Computed values

formula  symmetry  theory  remark  result
InSiTe3  R-3  r²SCAN+rVV10  -  mh* (harmonic average over directions) 0.603 mₑ
Bi₄Te₄I₃Cl  Cm  r²SCAN+D4  -  mh* (harmonic average over directions) 0.821 mₑ
CsNaSe  P6̄m2  GGA-PBEsol  -  mh* (harmonic average over directions) 0.643 mₑ; G_Hill 9.14 GPa; isotropic Young's modulus in the Voigt–Reuss–Hill (VRH) scheme 23.47 GPa; second-order elastic constant C11 39.23 GPa; second-order elastic constant C12 20.20 GPa
MgZn₂In₂O₆  R3m  optPBE-vdW  doubtful  mh* (harmonic average over directions) 1.723 mₑ
ordered Ge₀.₂Si₀.₈C  Imm2  GGA-PBEsol  doubtful  mh* (harmonic average over directions) 0.537 mₑ
SrMg₃Ge₂  Pn3̄m  r²SCAN  doubtful  mh* (harmonic average over directions) 0.632 mₑ
HfRuTe  F-43m  r²SCAN  -  mh* (harmonic average over directions) 0.296 mₑ
NbV2Mn3Al6  Imm2  r²SCAN  doubtful  mh* (harmonic average over directions) 0.615 mₑ
Rb2AuF  R-3m  r²SCAN  -  mh* (harmonic average over directions) 1.968 mₑ
RbLaTl2I6  R3  r²SCAN  -  mh* (harmonic average over directions) 0.978 mₑ
Na₂ThBr₅Cl  Cm  r²SCAN+D3(BJ)  doubtful  mh* (harmonic average over directions) 1.581 mₑ
ordered Ga₀.₅Al₀.₅S  Pnma  TASK  -  mh* (harmonic average over directions) 0.693 mₑ
MgZnCd₂Te₄  Cm  mTASK  -  mh* (harmonic average over directions) 0.331 mₑ
Rb₃BrI₂  P3̄m1  PBEsol+D3(BJ)  -  mh* (harmonic average over directions) 1.165 mₑ
Sc₂InYN₄  P4mm  BEEF-vdW  -  mh* (harmonic average over directions) 0.397 mₑ
ordered Rb₀.₈Cs₀.₂H  R3̄m  r²SCAN  doubtful  mh* (harmonic average over directions) 0.919 mₑ